| Formula | Symmetry | System | observed | Method | Remark | Result |
|---|---|---|---|---|---|---|
| LaAgOSe | #129 | +2% uniaxial strain along [001], other dimensions held | - | MACE-MPA-0 (machine-learned potential) | - | energy difference ΔE with respect to the unstrained lattice 1.978 meV/atom; stress along the uniaxial loading direction (positive for tension) 1.563 GPa |
| dititanium carbide (Ti₂C) | #162 | on the lattice of W2C | - | HSE06 | - | density of states N(E) averaged over approximately EF ± 0.2 eV 0.733 states/eV per atom |
| CdGeTeO6 | P312 | - | - | r²SCAN | - | theoretical bandgap 2.70 eV |
| VNbMoP₃ | #146 | - | - | PBEsol | - | C33 430.5 GPa; C44 194.0 GPa; νH 0.240; polycrystalline longitudinal elastic wave velocity vl 7.652 km/s; vt (polycrystal) 4.477 km/s; θD from the mean sound velocity 609.6 K |
| epsilon-dititanium nitride | - | +1.5% uniaxial strain along [110] | - | r²SCAN | - | lowest zone-centre optic mode frequency (negative when imaginary) 76.16 cm⁻¹ |
| Ti₂VSi₂ | #127 | -1% uniaxial strain along [110] | - | r²SCAN | - | lattice parameter a 6.418 Å; lattice constant c 3.488 Å; crystallographic density Dx 4.689 g/cm3; average nearest-neighbor distance 2.446 Å; shortest center-to-vertex distance in the Ti coordination polyhedron 2.498 Å; maximum distance from Ti to its first-shell neighbors 2.625 Å |
| BaAgSn | P4/nmm | - | - | PBEsol+D3(BJ) | - | density of states N(E) averaged over approximately EF ± 0.2 eV 0.725 states/eV per atom |
| elpasolite Cs₂KCuF₆ | - | -2.4% biaxial strain in the (111) plane, other dimensions held | - | HSE12 | - | maximum atom-resolved spin moment 1.354 μ_B; energy difference ΔE with respect to the unstrained lattice 5.928 meV/atom; average in-plane normal stress (+ tensile, − compressive) -2.324 GPa |
| ScAlGe | #189 | - | - | rSCAN | - | formation energy per atom -0.58 eV atom⁻¹ |
| MoTlOCl4 | C2 | -0.75% biaxial strain in the (100) plane | - | rVV10 | - | mean atomic volume 23.8 Å³/atom |
| Y₂Sc₂Sn₂N | #139 | - | - | r²SCAN | - | density of states N(E) averaged over approximately EF ± 0.2 eV 0.894 states/eV per atom |
| rubidium dichloroiodide (RbICl₂) | #166 | - | - | rMS-RPBEl | - | conduction-band effective mass 1.58 m_e |
| V₃AgCu | #107 | - | - | r2SCAN+SOC | - | density of states N(E) averaged over approximately EF ± 0.2 eV 0.788 states/eV per atom |
| Rb₂HfCl₂I₄ | #12 | +0.5% uniaxial strain along [100] | - | r²SCAN | - | mean atomic volume 38.7 Å³/atom |
| YPdZn | Cmcm | - | - | LDA | - | density of states N(E) averaged over approximately EF ± 0.2 eV 0.571 states/eV per atom |
| HfAlSe | P4/nmm | - | - | HSEsol+SOC | - | theoretical bandgap 0.00 eV |
| KMg₄P₃ | #166 | - | - | r2SCAN+D3(BJ) | - | conduction-band effective mass 0.37 m_e |
| Mg₃La₃Sc₃CdIn₂ | #44 | - | - | r²SCAN | - | average distance between Cd and its 8 nearest neighbours 3.255 Å |
| Ta₃Nb₅AlGaGe₂ | #1 | - | - | PET-MAD-S 1.6 (machine-learned potential) | - | mean atomic volume 16.9 Å³/atom |
| Sr₂SnI₆ | #12 | - | - | optB86b-vdW | - | theoretical bandgap 2.35 eV |
| LuSc2InN4 | I4/mmm | - | - | AK13 | - | harmonic mean of the directional hole effective masses 0.466 m_e |
| scheelite-type BaWO4 | I41/a | +2.4% shear strain between [110] and [001] | - | PET-OMat-S (machine-learned potential) | - | lowest zone-centre optic mode frequency (negative when imaginary) 57.92 cm⁻¹ |
| Zn5NiO6 | C2/m | +1.5% shear strain between [100] and [010] | - | rigid-ion Morse (force field) | without LO-TO splitting | highest optical phonon frequency at Γ 724 cm⁻¹ |
| Pt₃Pd₃Ag₃InGa₂ | #35 | - | - | PBEsol | - | polycrystalline longitudinal elastic wave velocity vl 4.212 km/s; vt (polycrystal) 1.947 km/s; θD from the mean sound velocity 262.1 K |
| Pb₆ZnTe₇ | #139 | - | - | HSE06 | - | mean atomic volume 33.4 Å³/atom |
| scandium(III) sulfide (Sc₂S₃) | #12 | - | Sc2S3 (Fddd): density = 2.91 g/cm³ | r²SCAN | - | lattice parameter a 13.83 Å; lattice parameter b 3.720 Å; lattice constant c 8.606 Å; crystallographic density Dx 2.893 g/cm3; average nearest-neighbor distance 2.512 Å; ∠(a, c) of the conventional cell 105.3 ° |
| ZrRhPtIn | I-4m2 | - | - | LDA | - | density of states N(E) averaged over approximately EF ± 0.2 eV 0.429 states/eV per atom; avg. Fermi velocity vF 2.284 10⁵ m/s |
| KInO₂ | #160 | - | - | PET-OMat-S (machine-learned potential) | - | κl,avg (300 K) 7.651 W/m·K; basal-plane (⊥ c) lattice thermal conductivity at T = 300 K 9.116 W/m·K; κph ∥ c at 300 K 4.720 W/m·K; lattice thermal conductivity (κxx + κyy + κzz)/3 at 300 K with one isotope per element 7.687 W/m·K |
| Y₃IrZn₂Al₃ | #189 | - | - | PBEsol | - | lowest zone-centre optic mode frequency (negative when imaginary) 96.38 cm⁻¹; ρph(300 K) in the ab plane 70.53 μΩ·cm; phonon-induced electrical resistivity in the c direction at 300 K 55.57 μΩ·cm; electron-phonon coupling constant λ 0.831; electron mean free path λ (300 K) 2.491 nm |
| germanium diselenide (GeSe₂) | #186 | -4.5% biaxial strain in the (0001) plane, other dimensions held | unstrained GeSe2 (amorphous): optical gap = 2.2 eV (optical absorption) | rVV10 | doubtful: it relaxed to a cell whose proportions differ from the given one's by over 8% | theoretical bandgap 0.00 eV |
| Ra2SrHf2O7 | I4/mmm | - | - | PET-MAD-S 1.6 (machine-learned potential) | - | isotropic shear modulus μ (Hill approximation) 65.64 GPa; VRH Young's modulus 166.6 GPa; C11 264.2 GPa; C12 63.74 GPa; C13 61.09 GPa; C33 193.2 GPa |
| CsKAuP | P21/m | at 4 GPa | - | HSE06 | - | theoretical minimum direct energy gap 1.339 eV |